Calculations on Pb4SnS5 (space group I4/m) with PET-OMat-S (machine-learned potential) yield a single-crystal elastic constant C44 of 15.50 GPa, a Hill-averaged Poisson ratio of 0.283, a polycrystalline longitudinal sound velocity of 3.556 km/s, a polycrystalline shear wave velocity of 1.956 km/s and a Debye temperature derived from elastic moduli of 217.3 K.
With r2SCAN meta-GGA, we obtain for In substituting for Al (next to 3 Al and 5 Au) in Sr2Au5Al5 (space group Pmmm) (1 in 10) a DOS within ~0.4 eV of E_F of 0.357 states/eV per atom.